First-principles data

- Zr3Al (Pm-3m): DFT-r2SCAN G-modulus 59.1 GPa, E-modulus 149 GPa, Poisson's ratio (μ) 0.26, crystal density 5.95 g/cc, bulk modulus −V(∂P/∂V) 102 GPa, elastic anisotropy index Aᵁ 0.66; vs observed: Young's modulus = 135 GPa (L1_2), density = 5.971 g/cm³ (X-ray density)
- Co3SrP2 (C2/m, #12): DFT-r2SCAN G-modulus 63.4 GPa, E-modulus 154 GPa, Poisson's ratio (μ) 0.22, crystal density 6.02 g/cc, bulk modulus −V(∂P/∂V) 87.0 GPa, elastic anisotropy index Aᵁ 0.97